First-principles data

Compound	Space group	System	Functional	Result
MoW2N3	R32	-	r2SCAN meta-GGA	electronic density of states near the Fermi level (within about 0.4 eV) 0.531 states/eV per atom
Fe	Fmmm	Ru_Fe defect, -1.2% (110) epitaxial strain, dopant fraction 1/32	DFT (PBE)	electronic density of states near the Fermi level (within about 0.4 eV) 1.282 states/eV per atom; spin polarization near E_F -0.18 %; net magnetic moment of the simulation cell (spin only) 0.752 Bohr magnetons; largest atomic spin magnetic moment 1.837 Bohr magnetons